First-principles data

r2SCAN predicts that Ba₆CeO₈ (space group Fm3̄m, no. 225) has a modulus of elasticity in shear of 37 GPa and a Young's modulus of 96 GPa. r²SCAN+rVV10 gives Ba₂OI₂ (space group Ibam, no. 72) a modulus of elasticity in shear of 11 GPa and a Young's modulus of 28 GPa. r2SCAN predicts that γ-MgAgSb has a density ρ of 6.11 g/cm³, an energy above the convex hull of competing phases of 20 meV/atom, a cohesive energy per atom of 2.64 eV atom⁻¹ and a N(EF) of 0.12 per eV per atom. r²SCAN+rVV10 predicts that the (110) surface of NaGaTe2 (space group I4/mcm) has a surface energy γ of 0.29 J/m^2.